{"compound": "La4Te2Br3", "space_group": "P-3m1", "method": "optB86b-vdW", "calculated band-gap energy [eV]": 0.00}